Simulation summary

Compound; System; Theory; Remark; Transition-state Bader charge q of the reacting silicon atom [e]; Transition-state Bader charge q of the reacting hydrogen atom [e]
(101) α-cristobalite SiO2 bearing 4.9 NH2 groups per nm²; "etch step (*O)Si(OH)3 + H2O(g) → *OH + Si(OH)4(g) (H2O breaking the last Si-O back bond; once the site has reacted with 2 H2O), cell area 1.63 nm²"; r2SCAN+rVV10; "the surface is metastable, as it has a lower form; charges from the smooth valence density"; 3.21; 0.66